Simulation summary

crystal & space group & system & functional & remark & surface formation energy [J/m^2] & observed \\
\hline
silver subfluoride (Ag2F) & P-3m1 & (10-10) surface, 5.1 Å film & GGA-PBEsol & - & 0.59 & - \\
Mg3ZnO4 & R-3m & (11-20) surface, 6.0 Å film & PET-OMAD-S+D3(BJ) (machine-learned potential) & - & 2.58 & - \\
Pd5Ni & P-3m1 & (10-10) surface, 9.6 Å film & MEAM (force field) & - & 1.61 & - \\
tantalum carbide (TaC) & F-43m, no. 216 & (110) surface, 6.7 Å thick & PW91 & doubtful: it includes the strain energy of another functional's geometry & 2.19 & TaC (phase not stated): mean surface energy = 1.29 J/m² (1373 K) \\
lead cadmium telluride (Pb$_{3}$CdTe$_{4}$) & C2/m, no. 12 & (100) surface, 14.6 Å thick & GGA-PBE & doubtful: it includes the strain energy of another functional's geometry & 0.27 & - \\
Pt-Ni compound PtNi$_{3}$ & P4/mmm, no. 123 & (110) surface, 5.6 Å thick & GGA-PBEsol & - & 2.44 & - \\
BaPb & Cmcm & (010) surface, 12.9 Å film & GGA-PBE & - & 0.23 & - \\
RuTeSe(010) slab & Pmn2$_{1}$, no. 31 & 18.5 Å thick & GGA-PBEsol & - & 1.23 & - \\
InCuSeS(010) slab & Cc, no. 9 & 8.0 Å thick & GGA-PBE & doubtful: it includes the strain energy of another functional's geometry & 0.40 & - \\
PdIr & R-3m & (10-11) surface, 7.1 Å film & PET-OMAD-S (machine-learned potential) & - & 2.13 & - \\
zinc-blende boron phosphide(110) slab & F-43m, no. 216 & 6.4 Å thick & vdW-DF-C09 & doubtful: it includes the strain energy of another functional's geometry & 2.39 & - \\
TiCo2Be & Fm-3m & (110) surface, 7.9 Å film & GGA-PBEsol & doubtful: it includes the strain energy of another functional's geometry & 2.82 & - \\
C54 titanium disilicide(010) slab & - & 10.2 Å thick & revPBE & doubtful: it includes the strain energy of another functional's geometry & 1.78 & - \\
MgLiSn & F-43m & (110) surface, 9.0 Å film & GGA-PBE & doubtful: it includes the strain energy of another functional's geometry & 0.43 & - \\
In2Ga3As5 & R3m & (11-20) surface, 4.1 Å film & DFT-LDA & doubtful: it includes the strain energy of another functional's geometry & 0.57 & - \\
SrGaAl & P-6m2 & (11-20) surface, 4.4 Å film & GGA-PBEsol & - & 0.94 & - \\